Calculated properties

## tetragonal CaFeNP (#129), (001)-oriented surface, terminated by CaN over P
DFT (r2SCAN) results
tensile surface stress averaged over directions: 1.9 N/m

## hexagonal diamond Si (P63/mmc), Al on Si's site
DD-RSH-CAM results
transition level above valence band (0/-1): 0.04 eV
transition level below conduction band (0/-1): 0.87 eV
expt.: Si (Fd-3m): defect level above the valence band 68 meV (for Al, acceptor), defect level above the valence band 67 meV (for Al, acceptor, substitutional)

## cubic Y2O3 (Ia-3), Si on Y's site next to Si on Y's site
DFT (r2SCAN) results
remark: the host may rearrange around Si_Y–Si_Y(-2)
binding energy (positive if they attract) (Si_Y(-1) + Si_Y(-1) → Si_Y–Si_Y(-2)): 0.50 eV

## cubic AuMn3N (#221), (100)-oriented surface, terminated by MnAu over Mn2N
DFT (r2SCAN) results
work function: 4.19 eV

## Ba10Bi7Sb3O30 (P-1), O vacancy, site 2i at 0.37 0.57 0.12, in the growth that favours it most
r2SCAN with HSE06 band edges results
remark: further charges may be stable
formation energy with Fermi level at valence band top (charge +2): -0.04 eV
formation energy with Fermi level at valence band top (charge 0): 0.82 eV
formation energy with Fermi level at valence band top (charge -1): 2.06 eV
formation energy with Fermi level at valence band top (charge -2): 3.07 eV

## tetragonal AgAlMg2Te4 (#121), Li_{Mg}, in the growth regime where the defect forms most readily
r2SCAN+rVV10 with HSE06 band edges results
remark: further charges may be stable
formation energy with Fermi level at valence band top (charge 0): 0.86 eV
formation energy with Fermi level at valence band top (charge -1): 1.34 eV

## monoclinic HgMg2Te3 (#9), Li_{Hg}
DD-RSH-CAM results
remark: further charges may be stable
transition level above valence band (+1/-1): 0.23 eV
transition level below conduction band (+1/-1): 2.33 eV

## groatite (CaH2Mn2NaO12P3), (110)-oriented surface, terminated by O over NaMnO, from the bulk band edges
hybrid DFT (HSE06) results
electron affinity: 0.55 eV

## orthorhombic S4Sc2Sr (#62), S_{i}
r2SCAN with HSE06 band edges results
remark: further charges may be stable
transition level above valence band (0/-2): 2.06 eV
transition level below conduction band (0/-2): 0.27 eV

## tetragonal ordered Mg0.5Cd0.5SiP2 (#82), V_{P}
hybrid DFT (HSE06) results
transition level above valence band (0/-1): 1.41 eV
transition level below conduction band (0/-1): 0.70 eV

## orthorhombic BaO7Te2Zn (#40), V_{Zn}^{0}, Zn-rich limit
DFT (r2SCAN) results
change of net moment: 0.0 μB

## trigonal CdMg2O3 (#164), In_{Cd}
r2SCAN with HSE06 band edges results
transition level above valence band (+1/0): 3.62 eV
transition level below conduction band (+1/0): 0.03 eV

## cubic B6O13Zn4 (#217), F_{O}, 24g site at (0.14, 0.14, 0.42), under growth conditions most favorable to the defect
r2SCAN with HSE06 band edges results
formation energy with Fermi level at valence band top (charge +1): -2.69 eV
formation energy with Fermi level at valence band top (charge -1): 7.30 eV

## monoclinic Ga4O8Si (#12), H_{i}
r2SCAN with HSE06 band edges results
remark: further charges may be stable
transition level above valence band (+1/-1): 3.58 eV
transition level below conduction band (+1/-1): 1.01 eV

## tetragonal BiGaPt2Ti2 (#122), (112)-oriented surface, terminated by Ti over Ti and Pt, from the bulk band edges
DFT (r2SCAN) results
ionization energy: 3.89 eV

## Rb3Au3Sb2 (R-3m), (01-12) surface, ending in half a plane of RbAu over Rb, from the bulk band edges
r2SCAN+rVV10 results
electron affinity: 1.66 eV